Computed values

Pt2RhB [Pmmn, No. 59] | PBEsol | lowest optical phonon at the zone centre (negative if imaginary) 43.81 cm⁻¹
TiPtNi3Al5 [P1], neutral Ni vacancy (next to 8 Al and 4 Ni), 30-atom cell | BEEF-vdW | density of states within about 0.4 eV of the Fermi level 0.496 states/eV per atom
AlZn2SrSi(100) surface [I4mm, No. 107], t_film = 6.4 Å | LDA | calculated band gap 0.00 eV
In2TeSe [P-6m2] | PBEsol+D3(BJ) | calculated gap between filled and empty levels 0.000 eV
Ag4CaP2 [P4_2/mnm, No. 136] | v2-sregTM | density of states within about 0.4 eV of the Fermi level 0.151 states/eV per atom
GaInAg2Te4(100) surface [I-42m, No. 121], t_film = 15.7 Å | HISS | electron affinity 3.84 eV
SrRhO6I [P312], (11-20) surface, 5.2 Å film | r2SCAN | surface energy 0.88 J/m²
YRh4Si2 [P42/mnm] | r2SCAN | density of states within about 0.4 eV of the Fermi level 0.597 states/eV per atom
Zn5Cu4Rh(101) surface [P4/mmm, No. 123], t_film = 5.8 Å | HSE06 | calculated band gap 0.00 eV
In2Al3P5 [C2], (100) surface, 13.3 Å film | MACE-MPA-0 (machine-learned potential) | surface energy 0.96 J/m²
SrN6(010) surface [Fddd, No. 70], t_film = 14.4 Å | LDA | electron affinity 2.59 eV
Ti2Zr3Sb3 [P6_3/mcm, No. 193], W_Ti center, substitution level 1/8 | r2SCAN | substitution energy 2.15 eV